r²SCAN run on Ir6Zn2B in Fm-3m finished: mean atomic volume = 14 Å3/atom
HSE run on InGa6N7 in I-4m2 finished: mean atomic volume = 12 Å3/atom
r2SCAN+rVV10 run on ordered LiIn0.25Ga0.75Te2 in P-4 finished: mean atomic volume = 30 Å3/atom
r²SCAN run on K2PtH4 in P4/mmm finished: mean atomic volume = 18 Å3/atom
r²SCAN run on KBaTlGe in F-43m finished: mean atomic volume = 34 Å3/atom
HSE run on PbZnO2 in Cmcm finished: mean atomic volume = 17 Å3/atom
r²SCAN run on SrNiC2 in P41 finished: mean atomic volume = 14 Å3/atom
r²SCAN run on Cu2Pt4SiB2S10 in Pmna finished: mean atomic volume = 17 Å3/atom
r²SCAN run on Na3Li8Er3O10 in C2/c finished: mean atomic volume = 10 Å3/atom
HSE run on MoB2O6 in C2 finished: mean atomic volume = 15 Å3/atom
GGA-PBEsol run on Ti4MoCN4 in I4/mmm finished: mean atomic volume = 9 Å3/atom
r²SCAN run on K5AlO4 in Pbca finished: mean atomic volume = 18 Å3/atom
r²SCAN run on Nb5C4N in P3m1 finished: mean atomic volume = 11 Å3/atom
r2SCAN+rVV10 run on LiBe2GaSe4 in I-4 finished: mean atomic volume = 20 Å3/atom
r2SCAN+rVV10 run on ordered WTe0.5S1.5 in R3m finished: mean atomic volume = 20 Å3/atom
r²SCAN run on V2Ir2Ge9 in Imm2 finished: mean atomic volume = 20 Å3/atom